Calculated properties

crystal	system	measured	functional	calculated band gap [eV]
rocksalt lithium iodide	at 1 GPa	LiI (NaCl structure, Fm-3m) at ambient pressure: band gap 6.1 eV	GW (G0W0 from PBE)	5.97